First-principles data

r²SCAN ΔSCF on r²SCAN+rVV10 geometries predicts that an F atom (in BF2; bonded to B) of reacted BF3 (split into BF2 (on N and Si) and F (on Si)) on bare (0001) face of beta-Si3N4 (coverage = 0.67/nm2) (remark: its lab check passed, but had no case like this; the surface is metastable, as it has a lower form; other products may be lower) has a BE(F 1s) relative to E_vac of the surface prior to adsorption (single-line experimental calibration) of 693.79 eV.
HSE06 at r²SCAN's lattice gives the O_i-Si_Zr complex in baddeleyite (ZrO2) (charge +1, at a 3-fold site of O, C1 symmetry, local vibrational mode: the only one, mainly a stretch of O-O) (remark: its lab check passed, but had no case like this) a harmonic frequency of 1246 1/cm.
r²SCAN+rVV10//rev-vdW-DF2 gives the reaction Cu(Cp)* → Cu(cyclo[CCHCHCHCH])* + H* on Al/Cu-terminated θ-CuAl2(101) (remark: the same calculation in rev-vdW-DF2 missed its lab check) a forward activation barrier from the adsorbed reactant of 1.47 eV.
r²SCAN+rVV10 gives the removal of one surface atom as GeCl(g) on Ge(100)-(2×1), with one H on each dimer atom, after replacing 4.7 H per nm² by Cl (1.28 nm² cell) (remark: not checked against measurements; an upper bound) a removal energy at the easiest site found, with any ligands taken from the surface of 4.80 eV.
transition-state theory on HSE06-D3(BJ)//r²SCAN+rVV10 with a ωB97M-V cluster correction predicts that the etch step ClF3(g) → ClF (near the surface, with no covalent bond to it) + F (held as an anion, near the surface but with no covalent bond to it) + F (on the site's own Si), with the surface's Si-Si parted (the first reaction of ClF3 near the Si-Si dimer bond of (*Si)2(*SiCl)SiCl) on Si(100)-(2×1):Cl with one Cl per dimer atom (in-plane cell area of 1.18 nm²) (remark: r2SCAN+rVV10 missed its lab check on barriers; a spin crossing wasn't calculated; another bond may react more easily; the path was followed in a higher electronic state) has a log10 of the forward rate per vacant site (s⁻¹) from the gas at a reactant partial pressure of 1 Torr and 25 °C of -7.3, a log10 of the forward rate per vacant site (s⁻¹) from the gas at a reactant partial pressure of 1 Torr and 250 °C of -3.5 and a log10 of the forward rate per vacant site (s⁻¹) from the gas at a reactant partial pressure of 1 Torr and 600 °C of -1.3.
PBEsol on r²SCAN geometries predicts that Mo impurity in IrSi (iridium silicide) in Pnma, orthorhombic (rich limits from the elemental reference phases or the onset of spontaneous vacancy formation, neglecting secondary compound phases) (remark: not checked against measurements) has an equilibrium E_a for interstitial diffusion from the ground-state site, Ir-rich of 3.39 eV and an equilibrium E_a for interstitial diffusion from the ground-state site, Si-rich of 4.79 eV.
HSE06 on r²SCAN geometries gives an O atom (bonded to 2 Ga and 2 Zn; 2.96 Å from the defect) at an O vacancy holding one H (charge +1; as H on metal; the missing O was bonded to 2 Ga and 1 Zn; nearest metals Ga at 1.8 Å, Zn at 2.0 Å, Ga at 3.1 Å, Ga at 3.5 Å and Zn at 3.6 Å) in non-crystalline Ga-Zn oxide of metal composition Ga:Zn = 1:1 (remark: such values missed their lab check; a learned potential made the glass) a C_Q(¹⁷O) of -4.15 MHz.
hybrid DFT (HSE06) predicts that Al on Zr's site next to W on Hf's site in HfZrO4 in Pc (polar orthorhombic phase, Hf and Zr in alternate (001) planes, charge +2, spin 1/2, about C1 symmetry) has a spin population summed over all Al atoms of -0.01 electrons, a spin population summed over all Hf atoms of -0.01 electrons, a spin population summed over all O atoms of 1.03 electrons, a spin population summed over all W atoms of 0.00 electrons and a spin population summed over all Zr atoms of -0.01 electrons.
harmonic transition-state theory on RPBE//rev-vdW-DF2 predicts that the reaction CH3OH* → CH2OH* + H* on Rh(100) has a decadic logarithm of the forward rate coefficient in s⁻¹ at 200 °C of 5.6, a decadic logarithm of the forward rate coefficient in s⁻¹ at 300 °C of 6.6, a decadic logarithm of the forward rate coefficient in s⁻¹ at 400 °C of 7.4, a log10 of the site-normalized backward rate constant in s⁻¹ at unit coverages, 300 °C of 6.7 and a log₁₀ of the surface reaction probability per collision from the gas phase at 300 °C of -8.9.
RPBE on r²SCAN geometries predicts that Be_i in amorphous Ta50C25N25 (geometry-optimized from the largest cavities, site average) (remark: the same calculation in r2SCAN missed its lab check; a learned potential made the glass; the glass settled further at some sites; an estimate, as the glass settled further at some sites; single hops understate the barrier to diffusion) has a transition-state solution energy for the easiest hop, relative to bulk beryllium of 1.02 eV.
harmonic transition-state theory on rev-vdW-DF2 predicts that the reaction TiBr* + H* → Ti* + HBr* on Si/Ti-terminated C54-TiSi2(131) (axes a < b < c) (remark: this method missed its lab check on barriers; no saddle, and the path may rise further) has a common logarithm of the rate constant of the forward reaction in s⁻¹ per site, at 200 °C and unit coverages of -10.7, a common logarithm of the rate constant of the forward reaction in s⁻¹ per site, at 300 °C and unit coverages of -6.3 and a common logarithm of the rate constant of the forward reaction in s⁻¹ per site, at 400 °C and unit coverages of -3.2.
BEEF-vdW on rev-vdW-DF2 geometries gives an ordered monolayer of the carboxylic acid C12H25NO2 (R-COOH → RCOO* + ½ H2, R = 11-aminoundecyl) on pristine W(110) (areal density 3.54 nm⁻², 1-molecule supercell) (remark: this kind of calculation missed its lab check; such changes were mostly too negative; a carboxylate has bent over, and binds through its carbon too) a work function shift ΔΦ on coating of -1.87 eV.
LAK on r²SCAN geometries gives GaSb (F-43m) with Cd on 1.56% of the Ga sites (2.7×10²⁰ cm⁻³) (periodic array of neutral dopants, at the undoped r2SCAN+rVV10 lattice, no spin-orbit coupling) (remark: not checked against measurements) a valence band maximum minus Fermi energy for the pristine crystal with an equal number of holes in the rigid-band picture of 0.164 eV and a rigid-band DOS at E_F of the host at the same p-type carrier concentration of 2.6e+21 per eV per cm³.
PBEsol on HSE06 geometries predicts that interstitial H (charge +1; 0.3 Å into the amorphous Al2O3 from the interface; nearest its centre are H at 0.0 Å, O at 1.0 Å and H at 2.2 Å) in a stack of Al2O3 on As-terminated In0.5Ga0.5As(001) (remark: atoms' shifts narrowly missed their lab check; one small model of the interface; the alloy is an ordered stand-in; includes a wider rearrangement of the stack) has a change in initial-state O 1s binding energy caused by the defect at one atom 1.0 Å from its centre of 1.16 eV, a change in initial-state Al 2p binding energy caused by the defect at one atom 2.4 Å from its centre of 0.44 eV, a change in initial-state As 3d binding energy caused by the defect at one atom 2.4 Å from its centre of 0.21 eV, a change in initial-state Al 2p binding energy caused by the defect at one atom 2.5 Å from its centre of 0.14 eV, a change in initial-state In 3d binding energy caused by the defect at one atom 3.3 Å from its centre of 0.22 eV and a defect-induced chemical shift of the oxygen 1s binding energy (initial state, one atom, lower-valued of 2 environments at 3.3 Å from the defect centre) of 0.29 eV.
RPBE on r²SCAN geometries predicts that the S primary knock-on atom (PKA) in MoS2 (molybdenum sulfide) (2H polytype, bonded to 3 Mo, 150-atom supercell at 0 K, r2SCAN+rVV10 lattice, recoil along [-0.11 -0.89 1 -0.55], 104° off a bond direction, passing 1.1 Å from the S atom 4.7 Å ahead, single trajectory at 14.3 eV recoil) (remark: not checked against measurements) has a stored defect energy after relaxation of 6.38 eV.
hybrid DFT (HSE06) gives Zn_i in GaAl3P4 (gallium aluminum phosphide) in P-43m, cubic (ordered structure, atoms exchanged with the bulk elements) (remark: a lower state may be missing; not checked against measurements) a formation energy (E_F = E_g/2) of 2.06 eV, a defect charge state q (E_F at midgap) of 2 e and a formation energy in the +2 charge state with the Fermi level at the valence band maximum of -0.24 eV.
PBE0-D3(BJ)//ωB97X-D3(BJ) gives the gas-phase dissociation Ni(vtms)(CO)3 → Ni(vtms)(CO)2 + CO (vtms: vinyltrimethylsilane) (remark: not checked against measurements) a bond dissociation energy (BDE) at 0 K of 0.68 eV.
LAK on r²SCAN geometries predicts that an O atom (bonded to 2 Ga and 1 Zn at 1.83 to 2.03 Å) in non-crystalline Ga-Zn oxide of metal composition Ga:Zn = 5:1 (quenched structure 6, no defects) (remark: such values missed their lab check; a learned potential made the glass) has a C_Q(¹⁷O) of 3.78 MHz.
DFT (r2SCAN) gives a Ge vacancy near the interface of SiO2 on Si0.5Ge0.5(001) strained to Si (3.7 Å into the Si0.5Ge0.5 from interface 1, at a site bonded to 1 Ge + 3 Si) (remark: one site in one model; one charge is only metastable; the same calculation in HSE06 missed its lab check) an energy of the -1/-2 transition level relative to the valence-band edge of Si0.5Ge0.5 of 0.49 eV.
r²SCAN with HSE06 band edges predicts that Cd_Si in C1 N4 Si2 in Aea2, orthorhombic (μ_Cd − μ_Cd(elemental) = -0.08 eV, μ_Si − μ_Si(elemental) = -2.98 eV) (remark: the host itself is unstable; the chemical potentials are unsure; not converged with the cell's size; not checked against measurements) has a formation energy in the -2 charge state with the Fermi level at the valence band maximum of 8.02 eV and a formation energy (E_F = E_g/2) of 2.25 eV.
hybrid DFT (HSE06) gives C diffusing interstitially in Hf1 O4 Si1 in I41/amd, tetragonal (path: the lowest for long-range travel along one line, charge +4) (remark: a rival form or path lies close; not checked against measurements) a lowest principal value of the migration dipole tensor, P_saddle − ⟨P_ground⟩ with the ground state averaged over its orientations (positive when it dilates the lattice) of -12.3 eV, an intermediate principal component of the activation elastic dipole, saddle point minus orientation-averaged ground state (positive if it expands the crystal) of 5.4 eV and a maximum eigenvalue of the elastic dipole difference P_saddle − ⟨P_gs⟩, with ⟨ ⟩ the average over orientations (positive = expansive) of 11.1 eV.
RPBE on rescaled r²SCAN geometries predicts that F diffusing interstitially in Nb in Im-3m, cubic (remark: not checked against measurements) has an E_m (3D diffusion, without ZPE) of 0.46 eV and a migration energy E_m for three-dimensional diffusion including r2SCAN ZPE of 0.46 eV.
r²SCAN-D4//ωB97X-D3(BJ) predicts that the gas-phase dissociative electron attachment e⁻ + Zr(SiH3)(NMe2)3 → Zr(SiH3)(NMe2)2⁻ + NMe2 (remark: not checked against measurements) has an E_th (thermochemical, 0 K) of 3.15 eV.
optB88-vdW on rev-vdW-DF2 geometries gives an ordered monolayer of the sulfonic acid C18H38O3S (R-SO3H → RSO3* + H*, R = octadecyl, H* on a surface anion) on uncoated rutile-phase TiO2(110) (remark: not checked against measurements; sensitive to the slab's thickness; a small difference, which magnifies errors; at one density or more, not every molecule is bonded to the surface; at one density or more, protons moved, so the layer isn't quite the equation's product) a differential reaction energy per molecule from 3.49 to 5.23 molecules/nm² (negative = favorable) of -3.1 eV.